First-principles data

Pt₂Se₃Te (space group No. 164), +1% (0001) biaxial strain by LDA → density of states within about 0.4 eV of the Fermi energy 0.323 states/eV per atom
N₆Nb₂V₃Zr (space group No. 156), uniaxially strained by -1% along [0001] by PBE → density of states within about 0.4 eV of the Fermi energy 0.413 states/eV per atom, strain energy 1.788 meV atom⁻¹, axial stress under uniaxial loading (tensile positive) -5.589 GPa
B₈OsRh₃ (space group No. 38), -1.6% (001) biaxial strain by r2SCAN → density of states within about 0.4 eV of the Fermi energy 0.394 states/eV per atom
AlBN2 (space group P3m1) by PBE+D2 (remark: doubtful) → density of states within about 0.4 eV of the Fermi energy 0.084 states/eV per atom
Ir₂NbO₈V (space group No. 6) by r2SCAN (remark: doubtful: the average over energy may be far from the value at the Fermi level itself, and can even change the other way) → density of states within about 0.4 eV of the Fermi energy 0.357 states/eV per atom
IrNi₃Si₄ (space group No. 9) by WC → density of states within about 0.4 eV of the Fermi energy 0.278 states/eV per atom
N₆Ti₃VW₂ (space group No. 38), pressure: 2 GPa by LDA → density of states within about 0.4 eV of the Fermi energy 0.407 states/eV per atom
HfTi2VSe8 (space group P2) by AM05 → density of states within about 0.4 eV of the Fermi energy 0.431 states/eV per atom, spin polarisation of the electronic states near the Fermi level 54.37 %, highest spin magnetic moment among all atomic sites 0.992 Bohr magnetons
HfMo₂N₃ (space group No. 8) by SCAN → density of states within about 0.4 eV of the Fermi energy 0.272 states/eV per atom
Hf₃N₆Nb₂Ti (space group No. 164), +1.5% (0001) biaxial strain by r2SCAN → density of states within about 0.4 eV of the Fermi energy 0.355 states/eV per atom, strain energy 7.316 meV atom⁻¹, avg. in-plane stress (+ = tension) 7.184 GPa
MoReS₈Sn₂ (space group No. 156), -2% (0001) biaxial strain by PBE+D3(BJ) → density of states within about 0.4 eV of the Fermi energy 0.255 states/eV per atom, strain energy 12.18 meV atom⁻¹, avg. in-plane stress (+ = tension) -5.091 GPa
PtSi₂Zr (space group No. 51), in the TiPtSi₂ lattice by LDA → density of states within about 0.4 eV of the Fermi energy 0.431 states/eV per atom
MnO₄Ru (space group No. 47), -2% (001) biaxial strain by PBEsol → density of states within about 0.4 eV of the Fermi energy 0.533 states/eV per atom, spin polarisation of the electronic states near the Fermi level -0.57 %, highest spin magnetic moment among all atomic sites 2.435 Bohr magnetons, strain energy 16.18 meV atom⁻¹, avg. in-plane stress (+ = tension) -12.85 GPa
FePt₃ (space group No. 123), +1.2% (001) biaxial strain by LDA (VWN) → density of states within about 0.4 eV of the Fermi energy 1.016 states/eV per atom, highest spin magnetic moment among all atomic sites 3.264 Bohr magnetons; vs observed: unstrained FePt3 (phase not stated): ordered moment 3.3 μB (for Fe)
Mo₂O₁₂ReW (space group No. 107), uniaxially strained by +2.4% along [001] by PBEsol (remark: doubtful) → density of states within about 0.4 eV of the Fermi energy 0.140 states/eV per atom, strain energy 2.976 meV atom⁻¹
Si6Ge3CSn2 (space group Cm), -2.25% biaxial strain in the (001) plane, other dimensions held by r2SCAN → density of states within about 0.4 eV of the Fermi energy 0.100 states/eV per atom, strain energy 14.07 meV atom⁻¹, avg. in-plane stress (+ = tension) -4.828 GPa